DFT results

GaTaF6 [P2/c, #13] | r²SCAN+rVV10 | shear modulus 8 GPa | Young's modulus 21 GPa
SnV2Br6 [P2/m, #10] | DFT (r2SCAN) | shear modulus 5 GPa | Young's modulus 13 GPa
KBa6Sr8Gd(O2)16 [P1, #1] | DFT (r2SCAN) | shear modulus 32 GPa | Young's modulus 84 GPa
GaTeI [Pbca, #61] | DFT (r2SCAN) | shear modulus 8 GPa | Young's modulus 20 GPa